{"formula": "barium calcium bismuth bromide BaCaBiBr", "sg": "R3̄m", "xc": "TPSSh", "calculated bandgap energy [eV]": 2.42}
{"formula": "rubidium potassium cadmium telluride RbKCdTe", "sg": "F4̄3m", "xc": "DFT-HSE06", "remark": "without LO-TO splitting", "ω_max(Γ) [cm-1]": 95}
{"formula": "Na1 O5 P1 Zr1", "sg": "C2/c", "xc": "DD-RSH-CAM", "calculated lowest direct bandgap [eV]": 7.949}
{"formula": "Fe₆Cu₃PdNi₂ intermetallic", "sg": "P4/mmm", "case": "-1.5% biaxial strain in the (001) plane", "xc": "DFT-PBEsol", "calculated bandgap energy [eV]": 0.00}
{"formula": "As1 Ga4 P1 Sb2", "sg": "Amm2", "case": "at 0.5 GPa", "xc": "sX-LDA", "calculated bandgap energy [eV]": 0.38}
{"formula": "niobium tungsten molybdenum sulfide NbWMoS₆", "sg": "P3m1", "case": "+3% uniaxial strain along [11-20]", "xc": "HSE06+D3(BJ)", "volume per atom [Å³ per atom]": 17.2}
{"formula": "gray As", "sg": "R-3m", "case": "+3% uniaxial strain along [11-20]", "xc": "rVV10", "DOS near EF (about ±0.2 eV) [states/eV per atom]": 0.108, "strain energy per atom [meV/atom]": 4.779, "uniaxial stress (tension positive) [GPa]": 2.259}
{"formula": "Ga2IBr", "sg": "C2/m", "xc": "rev-vdW-DF2", "volume per atom [Å³ per atom]": 34.9}